Computed values

oxygen vacancy (V_O) in amorphous InGaZnO₄ quenched at 3 K/ps (independent structural model 4 with 168 atoms) was studied in HSE06 + transition-state theory with r2SCAN prefactors (remark: a learned potential made the glass; not checked against measurements), where its activation energy for defect diffusion (charge +2, 100–400 °C) equals 2.19 eV and its base-10 logarithm of the diffusivity prefactor D0 in cm²/s in the +2 charge state, 100–400 °C equals 0.3.
Within HSE06 + transition-state theory with r2SCAN prefactors, H interstitial in amorphous In-Ga-Zn-O (In:Ga:Zn = 1:3:6) (independent structural model 3 with 154 atoms) (remark: a learned potential made the glass; the activation energy is too high, to judge by measurements) is found to have an activation energy for defect diffusion (charge +1, 100–400 °C) of 1.12 eV and a base-10 logarithm of the diffusivity prefactor D0 in cm²/s in the +1 charge state, 100–400 °C of -2.1.
Within HSE06 + transition-state theory with r2SCAN prefactors, hydrogen interstitial (H_i) in amorphous Ga-Zn oxide with Ga:Zn = 1:2 (independent structural model 4 with 156 atoms) (remark: a learned potential made the glass; the activation energy is too high, to judge by measurements) is found to have an activation energy for defect diffusion (charge +1, 100–400 °C) of 1.30 eV and a base-10 logarithm of the diffusivity prefactor D0 in cm²/s in the +1 charge state, 100–400 °C of -1.3.
O-vacancy defect in an a-In-Zn-O film composition of In:Zn = 1:5 (atomic) (independent structural model 3 with 150 atoms) was studied in DD-PBE0 + transition-state theory with r2SCAN prefactors (remark: a learned potential made the glass; not checked against measurements; corrected for the glass's own relaxation; a lower path may be missing), where its activation energy for defect diffusion (charge +2, 100–400 °C) equals 1.17 eV and its base-10 logarithm of the diffusivity prefactor D0 in cm²/s in the +2 charge state, 100–400 °C equals -1.4.
interstitial H in amorphous In-Ga-Zn oxide (In:Ga:Zn = 1:1:4) (156-atom sample no. 6) was studied in DD-PBE0 + transition-state theory with r2SCAN prefactors (remark: a learned potential made the glass; the activation energy is too high, to judge by measurements), where its activation energy for defect diffusion (charge +1, 100–400 °C) equals 1.23 eV and its base-10 logarithm of the diffusivity prefactor D0 in cm²/s in the +1 charge state, 100–400 °C equals -0.8.
O-vacancy defect in an a-In-Ga-O film composition of In:Ga = 2:1 (atomic) (independent structural model 5 with 180 atoms) was studied in HISS + transition-state theory with r2SCAN prefactors (remark: a learned potential made the glass; not checked against measurements; corrected for the glass's own relaxation), where its activation energy for defect diffusion (charge +2, 100–400 °C) equals 1.03 eV and its base-10 logarithm of the diffusivity prefactor D0 in cm²/s in the +2 charge state, 100–400 °C equals -2.4.